Simulation summary

| compound | symmetry | system | experiment | method | result |
|---|---|---|---|---|---|
| BaGa$_2$Te$_4$ | I422 | - | - | r2SCAN+rVV10 | ρ$_{calc}$ 5.37 g/cc; energy above the convex hull of competing phases 7 meV per atom; cohesive energy per atom 3.54 eV atom⁻¹ |
| Ga$_3$TiN$_4$ | Pm$\bar{3}$m | - | - | r2SCAN meta-GGA | ρ$_{calc}$ 6.73 g/cc; energy above the convex hull of competing phases 495 meV per atom; cohesive energy per atom 4.53 eV atom⁻¹; density of states at the Fermi level 0.21 per eV per atom |
| KV$_5$Te$_8$ | C2/m | - | - | r2SCAN+rVV10 | ρ$_{calc}$ 5.91 g/cc; energy above the convex hull of competing phases 9 meV per atom; cohesive energy per atom 3.90 eV atom⁻¹; density of states at the Fermi level 0.38 per eV per atom |
| In$_3$Se | R$\bar{3}$m | - | - | r2SCAN+rVV10 | ρ$_{calc}$ 6.73 g/cc; energy above the convex hull of competing phases 50 meV per atom; cohesive energy per atom 2.94 eV atom⁻¹; density of states at the Fermi level 0.35 per eV per atom |
| TaS$_2$ | P6$_3$/mmc | NSP calculation | TaS2 (hexagonal, P63/mmc): density = 6.86 g/cm³ | r2SCAN meta-GGA | ρ$_{calc}$ 6.65 g/cc; density of states at the Fermi level 0.773 per eV per atom |
| α-AgGaO$_2$ | - | - | - | r2SCAN meta-GGA | ρ$_{calc}$ 7.27 g/cc; energy above the convex hull of competing phases -63 meV per atom; cohesive energy per atom 4.27 eV atom⁻¹ |
| Ti$_2$VC$_3$ | P$\bar{3}$m1 | - | - | r2SCAN meta-GGA | ρ$_{calc}$ 5.22 g/cc; energy above the convex hull of competing phases 15 meV per atom; cohesive energy per atom 6.99 eV atom⁻¹; density of states at the Fermi level 0.35 per eV per atom |
| SrIn2Bi2 | P63/mmc | no spin | - | r2SCAN+rVV10 | ρ$_{calc}$ 6.86 g/cc; cohesive energy per atom 2.93 eV atom⁻¹; density of states at the Fermi level 0.027 per eV per atom |
| MnCoSi$_2$ | P2$_1$ | - | - | r2SCAN meta-GGA | ρ$_{calc}$ 6.35 g/cc; energy above the convex hull of competing phases 51 meV per atom; cohesive energy per atom 4.69 eV atom⁻¹; density of states at the Fermi level 0.30 per eV per atom |
| BaZn2O3 | Cmc21 | - | - | r2SCAN meta-GGA | ρ$_{calc}$ 5.87 g/cc; energy above the convex hull of competing phases 8 meV per atom; cohesive energy per atom 4.30 eV atom⁻¹ |
| quaternary Heusler MnFeCoGa | F-43m | - | - | r2SCAN meta-GGA | ρ$_{calc}$ 8.20 g/cc; energy above the convex hull of competing phases 161 meV per atom; cohesive energy per atom 3.94 eV atom⁻¹; density of states at the Fermi level 0.44 per eV per atom |
| LiSrGaN$_2$ | C2/m | - | LiSrGaN2 (monoclinic): density = 4.914 g/cm³ (173 K, calculated from X-ray cell) | r2SCAN meta-GGA | ρ$_{calc}$ 4.93 g/cc; energy above the convex hull of competing phases -13 meV per atom; cohesive energy per atom 3.91 eV atom⁻¹ |